Calculated properties

We ran r²SCAN on hexagonal lanthanum zinc silicide (LaZn$_{3}$Si$_{2}$) (P6/mmm) and found that its cell parameter a is 5.595 Å, its unit-cell parameter c is 4.011 Å, its ρ is 5.975 g/cm³, its mean nearest-neighbour distance is 2.684 Å and its mean separation ⟨d⟩ between silicon and its 6 closest neighbors is 2.575 Å. We ran GGA-PBEsol on MgBi (P-6m2) (under +1% of biaxial strain in the (0001) plane) and found that its cell parameter a is 3.683 Å and its unit-cell parameter c is 4.557 Å.